Simulation summary

Crystal; Symmetry; System; Functional; Remark; Result
wurtzite Al0.67Sc0.33N with Hf on 6.25% of the cation sites and compensating vacancies on 2.08% of the cation sites; -; stress-free, one quasi-random Al28Sc16Hf3N48 cell, lowest unconstrained path found for polarization reversal in 48 formula units; r2SCAN+rVV10; -; "volume per cation site at the transition state 22.53 Å^3; transition-state c/a ratio 1.278; calculated band-gap energy (at the transition state) 1.9 eV"
loss of CF3 from gas-phase Ga(CF3)2⁺ to form Ga(CF3)⁺; -; -; ωB97M-V//ωB97X-D3(BJ); not checked against measurements; dissociation energy at 0 K 1.68 eV
clean (0001)-oriented α-Al2O3 surface; -; "surface Al atom (bonded to 3 O, and to F of the adsorbate; 0.7 Å above the adsorbate-free surface's top heavy atom) beside reacted CF2 (split into CF (on Al and O) and F (on Al)), adsorption density 0.73 nm⁻²"; PBEsol ΔSCF on r2SCAN+rVV10 geometries; "its lab check passed, but had no case like this; its calibration, in a metal, may not carry over; other products may be lower"; Al 2p3/2 core-level binding energy (CLBE, from the surface's pre-adsorption vacuum level, aligned to one measured peak) 78.90 eV
amorphous In-Ga-Zn oxide (In:Ga:Zn = 1:4:1); -; "O atom (bonded to 1 In and 3 Ga; 3.70 Å from the defect) at interstitial H (charge +1; as a hydroxyl; nearest metals In at 2.5 Å, In at 2.7 Å, Ga at 3.0 Å, In at 3.2 Å and In at 3.3 Å)"; HSE06 on r2SCAN geometries; "such values missed their lab check; a learned potential made the glass"; ¹⁷O C_Q 4.13 MHz
freestanding ZrO2 membrane with (010) faces and 6 cation layers, derived from the polar oIII polymorph (Pca2_1); -; polar axis ∥ c, double-sided H2O adsorption at 3 per 27 Å² per face; one-shot HSE06 on r2SCAN+rVV10 orbitals and geometries; "not checked against measurements; some molecules are loosely bound and turn easily; sensitive to the arrangement of H; the k-mesh can miss a band edge"; E_vac − E_CBM(bulk) averaged over both faces 1.50 eV
α-quartz SiO2; P3221; As on Si's site next to C on Si's site, charge 0, spin 1/2, about C1 symmetry, nucleus: As with 4 O at 1.73 to 1.90 Å, part of the defect and with the most spin; HSE06; this charge is never the stable one; "CQ(⁷⁵As) -92.5 MHz; EFG asymmetry (Vxx − Vyy)/Vzz 0.16; ∫(ρ↑ − ρ↓) dV over the atom's Voronoi cell 0.379 electrons; site-projected net spin of s character (PAW sphere) 0.158 electrons; p contribution to the site's PAW-sphere spin magnetisation 0.087 electrons; integrated d spin density inside the atomic PAW sphere 0.012 electrons"
Pt2Si; #139; -; RPBE + defect scattering theory; "not checked against measurements; this defect holds the excess only above a site fraction of about 2e-02 at 400 °C; spin-orbit coupling would change it"; Δρ0 per at.% excess Si, Si_Pt antisite-compensated, dilute limit 21.1 μΩ·cm
NH* on Pt(111); -; surface cell area 1.29 nm²; rev-vdW-DF2; "the surface itself rearranges; at best metastable in rev-vdW-DF2; lies above a mixture of thinner and denser layers in rev-vdW-DF2"; "work function for an areal density of 12.4 adsorbates per nm² 2.86 eV; layer-averaged Bader charge of the adsorbates at a surface density of 12.4 nm⁻² -0.50 e"
Ru(0001) (clean surface); -; "reaction Ta(NMe2)5 → Ta(NMe2)4* + NMe2* (Ta(NMe2)5 = pentakis(dimethylamido)tantalum) at a full inhibitor layer of acetylacetone (enol) (bound by Hacac → C5H7O2* + ½ H2; 2.5 per nm²), 10 Pa gas pressure, 1.57 nm² cell"; transition-state theory on rev-vdW-DF2//r2SCAN+rVV10; "not checked against measurements; from a constrained structure, not a true saddle; the inhibitors move aside, over an unknown barrier; with estimated vibrations"; lg(k/s⁻¹) for the reaction starting from the adsorbed state, 250 °C -16.9
a-Si:H supercell of composition H12Si108 (hydrogen atomic fraction 10%); -; one H2O molecule, most stable site in a single supercell, center 2.81 Å from the nearest unperturbed host atom, shortest guest–host distance d(H–Si) = 2.52 Å, static; r2SCAN+rVV10; "a learned potential made the glass; for the intact gas, which may also react with the glass"; "7th highest harmonic frequency of the guest (host atoms fixed) 190 1/cm; 8th highest harmonic frequency of the guest (host atoms fixed) 130 1/cm; 9th highest harmonic frequency of the guest (host atoms fixed) 100 1/cm"
4-atom Cu cluster on bare bixbyite In2O3(111); -; best structure from the search, no reaction with the substrate; rev-vdW-DF2; "the same calculation in r2SCAN+rVV10 missed its lab check; rests on an intact structure that is metastable against reacting with the surface"; energy to split into supported clusters of 2 and 2 atoms 1.44 eV
gaseous Cu(C2H5)(acac); -; acac: acetylacetonate; ωB97X-D3(BJ); -; total dipole moment 2.12 D